First-principles data

[HSE06] cubic Sc2O3 (Ia-3), Zr migration by the interstitial mechanism, path: the lowest for long-range travel, charge +4 (remark: not checked against measurements): diffusion energy barrier = 2.71 eV, ΔVm (> 0 if the migration barrier rises under compression) = 8.5 Å³, strain derivative of the migration barrier for biaxial strain in the (001) plane (tensile positive), minimum over orientations = -200 meV/%, highest slope of migration energy vs. tensile biaxial strain in the (001) plane among hop orientations = -56 meV/%, minimum strain derivative of the migration barrier over orientations, uniaxial stress along [110] (tensile strain positive) = -85 meV/%, maximum strain derivative of the migration barrier over orientations, uniaxial stress along [110] (tensile strain positive) = 8 meV/%
[r2SCAN] grain-boundary diffusion of interstitial B along the Σ3 (111)[11̄0] STGB of CsCl-type NiAl (remark: not checked against measurements): activation energy for migration along [11̄0] = 0.46 eV, activation energy for migration along [112̄] = 0.46 eV, lowest-direction migration energy relative to bulk = 0.21 eV, migration barrier in the easiest direction minus the bulk's, plus the segregation energy = -1.28 eV
[RPBE] diffusion of the interstitial N along the (111) twin boundary in MnP-type NiSi (remark: not checked against measurements): activation energy for migration along [11̄0] = 1.33 eV, Em in the plane, perpendicular to [11̄0] = 1.33 eV, lowest-direction migration energy relative to bulk = 0.60 eV, migration barrier in the easiest direction minus the bulk's, plus the segregation energy = -0.35 eV
[optB86b-vdW on r2SCAN geometries] TiN (Fm3̄m), Ga diffusion via vacancies, on the N sublattice, in a pair with one N vacancy (remark: not checked against measurements; activation energies built on it missed their lab check): activation energy for migration in three dimensions = 2.89 eV, highest saddle-point energy for solute jumps, relative to the most stable solute–vacancy pair = 2.31 eV